r2SCAN run on Si in Fd-3m, interstitial W at the 30° Shockley partial, Burgers vector 1/6⟨112⟩, line along ⟨110⟩, glide plane (111), core structure: glide set, with its core atoms paired along the line, one defect per 15.4 Å of line (remark: this method missed its lab check) finished: E_b to the dislocation (q = 0, E_b > 0 attractive) = 0.11 eV, E_b to the dislocation (q = +1, E_b > 0 attractive) = 0.18 eV
HSE06 on r2SCAN geometries run on silicon carbide in #186, B_Si at the C-core 30° Shockley partial in the basal plane, 4H polytype, Burgers vector 1/3⟨1-100⟩, line along ⟨11-20⟩, glide plane (0001), core structure: glide set, with its core atoms paired along the line, one defect per 12.3 Å of line (remark: the same calculation in r2SCAN missed its lab check in Si) finished: dislocation binding energy for a Fermi level 0.46 eV above the valence band maximum, positive if attractive = 0.83 eV, dislocation binding energy for a Fermi level 2.39 eV above the valence band maximum, positive if attractive = 0.26 eV
HSE06 on r2SCAN geometries run on gallium nitride in #186, Sn replacing Ga at an edge-type threading dislocation with an a-type Burgers vector, Burgers vector 1/3⟨11-20⟩, line along [0001], glide plane (1-100), core structure: 5/7 ring, one defect per 10.4 Å of line (remark: the same calculation in r2SCAN missed its lab check in Si) finished: dislocation binding energy for a Fermi level 1.6 eV above the valence band maximum, positive if attractive = 0.56 eV, dislocation binding energy for a Fermi level 2.8 eV above the valence band maximum, positive if attractive = 1.73 eV
r2SCAN run on gallium arsenide in #216, V_Ga defect at the 90° Shockley partial with Ga core, Burgers vector 1/6⟨112⟩, line along ⟨110⟩, glide plane (111), core structure: glide set, with the double-period reconstruction, one defect per 16.0 Å of line (remark: this method missed its lab check in Si; includes the potential of a charged line, which depends on the cell) finished: dislocation binding energy for a Fermi level 0.21 eV above the valence band maximum, positive if attractive = 2.55 eV, dislocation binding energy for a Fermi level 0.82 eV above the valence band maximum, positive if attractive = 0.78 eV
RPBE on PBEsol geometries run on tungsten in #229, Ag solute substituting for W at the 71° mixed dislocation with Burgers vector 1/2⟨111⟩, 1/2⟨111⟩(110) slip system, dislocation line along ⟨111⟩, one defect every 8.2 Å along the dislocation (remark: the same calculation in r2SCAN missed its lab check) finished: E_b to the dislocation, positive if attractive = 1.07 eV